Computed values

HSE06+SOC gives sample 1 of germanium contacted by amorphous Ti0.50Ge0.50 with the Ge atom at site 1 of plane 1 (adjacent to 1 Ti and 4 Ge) replaced by B a segregation energy from the bulk of 0.13 eV and a shift of the electron barrier of 0.027 eV.